Simulation summary

We ran HSE06 on a slab model of the (001) surface of GePt₄Y (≈14-Å-thick layer with the outermost Y substituted by La, indices in the ordered crystal's lattice basis) and found that its work function is 3.2 eV.
When ordered Ba₀.₅Sr₀.₂₅Ca₀.₂₅ (F4̄3m, #216) is calculated with OFR2 (remark: doubtful: it includes the strain energy of another functional's geometry), the formation energy is 0.0 eV/atom.